DFT results

PdNi2(010) (Immm, no. 71), film 8.8 angstroms in thickness | DFT (PBEsol) | net magnetization: 0.6 μB/atom
CrBr3 (R-3) | hybrid DFT (HSE06) | net magnetization: 0.8 μB/atom [measured: saturation moment per atom 0.75 μB (BiI3 type, saturation magnetization, easy axis c)]
Mn3Sn(0001) (P6_3/mmc, no. 194), film 4.3 angstroms in thickness | DFT-LDA | net magnetization: 2.4 μB/atom
CoCrS2Br2 (Pmm2, no. 25), two-dimensional structure, 1-layer-thick film | HSE03 | net magnetization: 0.5 μB/atom
Fe3Ga, (110) slab, thickness ≈ 8 Å, Ru substituted for the outermost Fe | DFT (PBEsol) | net magnetization: 0.9 μB/atom
TiNbN2(11-20) (P-6m2, no. 187), film 7.3 angstroms in thickness | DFT (PBE) | net magnetization: 0.1 μB/atom
iron (Fe) (Fm-3m, no. 225), (001) facet, film 9.1 angstroms in thickness | DFT (PBEsol) (remark: doubtful) | net magnetization: 1.6 μB/atom
MnNiTiO4 (Imma, no. 74) | LAK (remark: not the ground state) | net magnetization: 1.0 μB/atom
MnFe2Ni3(001) (P2/m, no. 10), film 18.2 angstroms in thickness | DFT (PBEsol) | net magnetization: 1.6 μB/atom
FeB (Pnma), (001) surface, 9.9 Å film | DFT (PBEsol) | net magnetization: 0.8 μB/atom
Mn2CoCuSb2 (P-4m2) | DFT (PBEsol) | net magnetization: 1.3 μB/atom
hübnerite (manganese tungstate), (001) facet, film 7.5 angstroms in thickness | DFT (PBE) | net magnetization: 0.8 μB/atom
Ti2Co3Al3 (R3m, no. 160) | DFT (r2SCAN) | net magnetization: 0.6 μB/atom
MnBi2Te4 (R-3m, no. 166) | rev-vdW-DF2 | net magnetization: 0.7 μB/atom
europium telluride (EuTe) (Fm-3m, no. 225), (001) facet, film 15.9 angstroms in thickness | DFT (PBEsol) | net magnetization: 3.5 μB/atom
Fe2AlB2 (Cmmm), (100) surface, 7.2 Å film | DFT-LDA | net magnetization: 0.3 μB/atom